{"compound": "1T-hafnium ditelluride", "method": "r²SCAN+D3(BJ)", "remark": "without LO-TO splitting", "ω_max(Γ) [cm^-1]": 182}
{"compound": "Cs3ZnBr5", "space_group": "I4/mcm", "system": "-4.5% biaxial strain in the (001) plane, other dimensions held", "method": "PBEsol", "elastic strain energy [meV atom⁻¹]": 14.27, "⟨σ_∥⟩ (tension positive) [GPa]": -1.458}
{"compound": "CaAl₂Ge₂", "space_group": "P3̄m1", "system": "on the lattice of CaAl2Si2", "method": "PBEsol", "remark": "doubtful", "free-carrier plasma energy in the ab plane [eV]": 2.295, "Drude plasma energy ħω_p along the c axis [eV]": 1.599}
{"compound": "Hg2ZnTe3", "space_group": "C2", "system": "-1% biaxial strain in the (100) plane", "method": "PBEsol", "elastic strain energy [meV atom⁻¹]": 0.993, "⟨σ_∥⟩ (tension positive) [GPa]": -0.583}